DFT results

ordered Ge0.25Si0.75 [No. 59], under biaxial strain of +1.5% in the (001) plane
functional: MS2
computed smallest direct gap: 0.939 eV

Sr3Al [No. 123]
functional: PET-OMAD-S (machine-learned potential)
shear modulus (Hill average): 11.85 GPa
Young's modulus (Hill average): 28.69 GPa
elastic constant C11: 34.51 GPa
elastic constant C12: 7.55 GPa
elastic constant C13: 11.56 GPa
elastic constant C33: 20.75 GPa

ordered AlTe0.5Se0.5At [No. 2]
functional: PET-MAD-S 1.6+D3(BJ) (machine-learned potential)
volume: 34 Å³/atom

ScGa4AlSb6 [P3m1]
functional: HSE
computed band gap: 0.9 eV

Ti2SO2 [C2]
functional: r²SCAN
volume: 13 Å³/atom

BaCaZnBi2 [No. 36], under biaxial strain of +1% in the (001) plane
functional: r²SCAN
energy relative to the unstrained cell: 1.783 meV/atom
mean in-plane stress, positive in tension: 0.852 GPa

In3GaSe4 [R3m], +1.6% uniaxial strain along [11-20]
functional: MACE-MPA-0+D3(BJ) (machine-learned potential)
volume: 29 Å³/atom

ordered Al0.5In0.5O [No. 107], +2% uniaxial deformation along [110]
functional: r²SCAN
lattice constant a: 3.668 Å
lattice constant c: 9.040 Å
density: 4.747 g/cm³
mean distance to the nearest neighbour: 1.992 Å
shortest distance from Al to its first shell of neighbours: 1.913 Å
longest distance from Al to its first shell of neighbours: 1.913 Å